DFT results

RbFeBr₄ (P2₁/m, #11); r2SCAN+U+rVV10; EFG Vzz (Rb): -1.15 ×10²¹ V/m²; electric field gradient asymmetry η at the rubidium nucleus: 0.81; unsigned quadrupole coupling constant (QCC) of Rb: 3.72 MHz; position of the highest-frequency peak in the rubidium NQR spectrum: 2.05 MHz; EFG Vzz (Fe): -0.49 ×10²¹ V/m²; electric field gradient asymmetry η at the iron nucleus: 0.93